Calculated properties

[r2SCAN+rVV10] amorphous Si88B6Ca6 oxynitride with 68% N (remark: a learned potential made the glass): harmonic heat capacity (100 K) = 0.190 J/(g K), harmonic heat capacity (150 K) = 0.342 J/(g K), harmonic heat capacity (200 K) = 0.480 J/(g K), harmonic heat capacity (250 K) = 0.601 J/(g K), harmonic heat capacity (300 K) = 0.703 J/(g K), harmonic heat capacity (400 K) = 0.858 J/(g K)
[r2SCAN+rVV10] a-InAsS (atomic ratio In:As:S = 15:27:58) (remark: a learned potential made the glass): harmonic heat capacity (100 K) = 0.254 J/(g K), harmonic heat capacity (150 K) = 0.327 J/(g K), harmonic heat capacity (200 K) = 0.368 J/(g K), harmonic heat capacity (250 K) = 0.392 J/(g K), harmonic heat capacity (300 K) = 0.406 J/(g K), harmonic heat capacity (400 K) = 0.422 J/(g K)
[DFT-r2SCAN] Hf7Cu3 metallic glass (remark: a learned potential made the glass): harmonic heat capacity (500 K) = 0.171 J/(g K), harmonic heat capacity (600 K) = 0.172 J/(g K)
[DFT-r2SCAN] Fe2Ni2B metallic glass (remark: a learned potential made the glass): harmonic heat capacity (100 K) = 0.237 J/(g K), harmonic heat capacity (150 K) = 0.332 J/(g K), harmonic heat capacity (200 K) = 0.390 J/(g K), harmonic heat capacity (250 K) = 0.426 J/(g K), harmonic heat capacity (300 K) = 0.449 J/(g K), harmonic heat capacity (400 K) = 0.476 J/(g K)
[r2SCAN+rVV10] amorphous Hf57Al36Zr7 oxide (remark: a learned potential made the glass): harmonic heat capacity (100 K) = 0.130 J/(g K), harmonic heat capacity (150 K) = 0.203 J/(g K), harmonic heat capacity (200 K) = 0.263 J/(g K), harmonic heat capacity (250 K) = 0.310 J/(g K), harmonic heat capacity (300 K) = 0.345 J/(g K), harmonic heat capacity (400 K) = 0.391 J/(g K)
[DFT-r2SCAN] a-WAlN (atomic ratio W:Al:N = 74:5:21) (remark: a learned potential made the glass): harmonic heat capacity (500 K) = 0.168 J/(g K), harmonic heat capacity (600 K) = 0.171 J/(g K)
[r2SCAN+rVV10] amorphous Al80Ge20 oxide (remark: a learned potential made the glass): harmonic heat capacity (100 K) = 0.209 J/(g K), harmonic heat capacity (150 K) = 0.361 J/(g K), harmonic heat capacity (200 K) = 0.493 J/(g K), harmonic heat capacity (250 K) = 0.602 J/(g K), harmonic heat capacity (300 K) = 0.688 J/(g K), harmonic heat capacity (400 K) = 0.807 J/(g K)
[r2SCAN+rVV10] a-AsTe (atomic ratio As:Te = 48:52) (remark: a learned potential made the glass): harmonic heat capacity (500 K) = 0.241 J/(g K), harmonic heat capacity (600 K) = 0.242 J/(g K)
[r2SCAN+rVV10] amorphous Zr61Al39 oxide (remark: a learned potential made the glass): harmonic heat capacity (100 K) = 0.182 J/(g K), harmonic heat capacity (150 K) = 0.300 J/(g K), harmonic heat capacity (200 K) = 0.397 J/(g K), harmonic heat capacity (250 K) = 0.472 J/(g K), harmonic heat capacity (300 K) = 0.527 J/(g K), harmonic heat capacity (400 K) = 0.600 J/(g K)
[DFT-r2SCAN] amorphous Co60Y22Fe18 (remark: a learned potential made the glass): harmonic heat capacity (500 K) = 0.375 J/(g K), harmonic heat capacity (600 K) = 0.378 J/(g K)
[DFT-r2SCAN] MgCuAg metallic glass (atomic ratio Mg:Cu:Ag = 70:24:6) (remark: a learned potential made the glass): harmonic heat capacity (100 K) = 0.388 J/(g K), harmonic heat capacity (150 K) = 0.499 J/(g K), harmonic heat capacity (200 K) = 0.554 J/(g K), harmonic heat capacity (250 K) = 0.583 J/(g K), harmonic heat capacity (300 K) = 0.601 J/(g K), harmonic heat capacity (400 K) = 0.619 J/(g K)
[r2SCAN+rVV10] a-Hf–Sr–Y–O–N (20.7 at.% Hf, 15.5 at.% Sr, 3.6 at.% Y, 56 at.% O and 4.2 at.% N) (remark: a learned potential made the glass): harmonic heat capacity (500 K) = 0.360 J/(g K), harmonic heat capacity (600 K) = 0.370 J/(g K)
[DFT-r2SCAN] amorphous Co66B34 (remark: a learned potential made the glass): harmonic heat capacity (100 K) = 0.214 J/(g K), harmonic heat capacity (150 K) = 0.321 J/(g K), harmonic heat capacity (200 K) = 0.393 J/(g K), harmonic heat capacity (250 K) = 0.442 J/(g K), harmonic heat capacity (300 K) = 0.475 J/(g K), harmonic heat capacity (400 K) = 0.517 J/(g K)
[r2SCAN+rVV10] amorphous Nb61Si39 oxide (remark: a learned potential made the glass; the cells have voids): harmonic heat capacity (500 K) = 0.664 J/(g K), harmonic heat capacity (600 K) = 0.696 J/(g K)
[r2SCAN+rVV10] a-Ga–In–Zn–O (16.1 at.% Ga, 14.4 at.% In, 11.9 at.% Zn and 57.6 at.% O) (remark: a learned potential made the glass): harmonic heat capacity (500 K) = 0.503 J/(g K), harmonic heat capacity (600 K) = 0.518 J/(g K)
[r2SCAN+rVV10] a-Al–Hf–O–N (28.9 at.% Al, 12.4 at.% Hf, 39.9 at.% O and 18.8 at.% N) (remark: a learned potential made the glass): harmonic heat capacity (100 K) = 0.143 J/(g K), harmonic heat capacity (150 K) = 0.234 J/(g K), harmonic heat capacity (200 K) = 0.315 J/(g K), harmonic heat capacity (250 K) = 0.381 J/(g K), harmonic heat capacity (300 K) = 0.432 J/(g K), harmonic heat capacity (400 K) = 0.502 J/(g K)
[DFT-r2SCAN] Fe8CoB metallic glass (remark: a learned potential made the glass): harmonic heat capacity (500 K) = 0.462 J/(g K), harmonic heat capacity (600 K) = 0.468 J/(g K)
[r2SCAN+rVV10] amorphous Nb93Si7 oxide (remark: a learned potential made the glass): harmonic heat capacity (100 K) = 0.205 J/(g K), harmonic heat capacity (150 K) = 0.308 J/(g K), harmonic heat capacity (200 K) = 0.388 J/(g K), harmonic heat capacity (250 K) = 0.448 J/(g K), harmonic heat capacity (300 K) = 0.494 J/(g K), harmonic heat capacity (400 K) = 0.555 J/(g K)
[r2SCAN+rVV10] a-Sn–Zn–W–O (22.3 at.% Sn, 7.6 at.% Zn, 4.5 at.% W and 65.6 at.% O) (remark: a learned potential made the glass): harmonic heat capacity (100 K) = 0.162 J/(g K), harmonic heat capacity (150 K) = 0.239 J/(g K), harmonic heat capacity (200 K) = 0.297 J/(g K), harmonic heat capacity (250 K) = 0.342 J/(g K), harmonic heat capacity (300 K) = 0.375 J/(g K), harmonic heat capacity (400 K) = 0.417 J/(g K)
[DFT-r2SCAN] CoTiB metallic glass (atomic ratio Co:Ti:B = 71:15:14) (remark: a learned potential made the glass): harmonic heat capacity (100 K) = 0.237 J/(g K), harmonic heat capacity (150 K) = 0.330 J/(g K), harmonic heat capacity (200 K) = 0.382 J/(g K), harmonic heat capacity (250 K) = 0.414 J/(g K), harmonic heat capacity (300 K) = 0.435 J/(g K), harmonic heat capacity (400 K) = 0.458 J/(g K)
[r2SCAN+rVV10] a-Hf–La–Y–Ti–O (12.7 at.% Hf, 9.1 at.% La, 9.1 at.% Y, 5.5 at.% Ti and 63.6 at.% O) (remark: a learned potential made the glass): harmonic heat capacity (500 K) = 0.403 J/(g K), harmonic heat capacity (600 K) = 0.415 J/(g K)
[DFT-r2SCAN] FeCoB metallic glass (atomic ratio Fe:Co:B = 55:20:25) (remark: a learned potential made the glass): harmonic heat capacity (100 K) = 0.230 J/(g K), harmonic heat capacity (150 K) = 0.331 J/(g K), harmonic heat capacity (200 K) = 0.393 J/(g K), harmonic heat capacity (250 K) = 0.434 J/(g K), harmonic heat capacity (300 K) = 0.462 J/(g K), harmonic heat capacity (400 K) = 0.494 J/(g K)
[r2SCAN+rVV10] a-Si–La–B–O–N (24.1 at.% Si, 11.1 at.% La, 1.9 at.% B, 53.5 at.% O and 9.4 at.% N) (remark: a learned potential made the glass): harmonic heat capacity (100 K) = 0.200 J/(g K), harmonic heat capacity (150 K) = 0.299 J/(g K), harmonic heat capacity (200 K) = 0.379 J/(g K), harmonic heat capacity (250 K) = 0.445 J/(g K), harmonic heat capacity (300 K) = 0.498 J/(g K), harmonic heat capacity (400 K) = 0.577 J/(g K)
[r2SCAN+rVV10] a-Hf–Zr–Al–O–N (17 at.% Hf, 11 at.% Zr, 7.4 at.% Al, 60.1 at.% O and 4.5 at.% N) (remark: a learned potential made the glass): harmonic heat capacity (100 K) = 0.135 J/(g K), harmonic heat capacity (150 K) = 0.209 J/(g K), harmonic heat capacity (200 K) = 0.270 J/(g K), harmonic heat capacity (250 K) = 0.316 J/(g K), harmonic heat capacity (300 K) = 0.350 J/(g K), harmonic heat capacity (400 K) = 0.394 J/(g K)
[r2SCAN+rVV10] a-Si–Al–P–Y–O (22.4 at.% Si, 4.1 at.% Al, 4.1 at.% P, 3.4 at.% Y and 66.1 at.% O) (remark: a learned potential made the glass): harmonic heat capacity (100 K) = 0.252 J/(g K), harmonic heat capacity (150 K) = 0.392 J/(g K), harmonic heat capacity (200 K) = 0.508 J/(g K), harmonic heat capacity (250 K) = 0.604 J/(g K), harmonic heat capacity (300 K) = 0.684 J/(g K), harmonic heat capacity (400 K) = 0.806 J/(g K)
[r2SCAN+rVV10] a-GeSe9 (remark: a learned potential made the glass): harmonic heat capacity (100 K) = 0.226 J/(g K), harmonic heat capacity (150 K) = 0.266 J/(g K), harmonic heat capacity (200 K) = 0.286 J/(g K), harmonic heat capacity (250 K) = 0.296 J/(g K), harmonic heat capacity (300 K) = 0.303 J/(g K), harmonic heat capacity (400 K) = 0.309 J/(g K)
[r2SCAN+rVV10] a-SiB0.45N0.217 (2.103 g/cc) (remark: a learned potential made the glass): harmonic heat capacity (100 K) = 0.286 J/(g K), harmonic heat capacity (150 K) = 0.469 J/(g K), harmonic heat capacity (200 K) = 0.614 J/(g K), harmonic heat capacity (250 K) = 0.723 J/(g K), harmonic heat capacity (300 K) = 0.806 J/(g K), harmonic heat capacity (400 K) = 0.918 J/(g K)
[r2SCAN+rVV10] amorphous Ag20Ge12Si11S57 (remark: a learned potential made the glass): harmonic heat capacity (500 K) = 0.461 J/(g K), harmonic heat capacity (600 K) = 0.467 J/(g K)
[r2SCAN+rVV10] a-InGeSe (atomic ratio In:Ge:Se = 13:15:72) (remark: a learned potential made the glass): harmonic heat capacity (500 K) = 0.296 J/(g K), harmonic heat capacity (600 K) = 0.298 J/(g K)
[DFT-r2SCAN] CuZr metallic glass (atomic ratio Cu:Zr = 59:41) (remark: a learned potential made the glass): harmonic heat capacity (500 K) = 0.327 J/(g K), harmonic heat capacity (600 K) = 0.329 J/(g K)
[r2SCAN+rVV10] amorphous Si56B29Al15 oxynitride with 30% N (remark: a learned potential made the glass; the cells have voids): harmonic heat capacity (500 K) = 1.03 J/(g K), harmonic heat capacity (600 K) = 1.11 J/(g K)
[DFT-r2SCAN] FeZrSi metallic glass (atomic ratio Fe:Zr:Si = 68:16:16) (remark: a learned potential made the glass): harmonic heat capacity (100 K) = 0.236 J/(g K), harmonic heat capacity (150 K) = 0.317 J/(g K), harmonic heat capacity (200 K) = 0.360 J/(g K), harmonic heat capacity (250 K) = 0.384 J/(g K), harmonic heat capacity (300 K) = 0.399 J/(g K), harmonic heat capacity (400 K) = 0.415 J/(g K)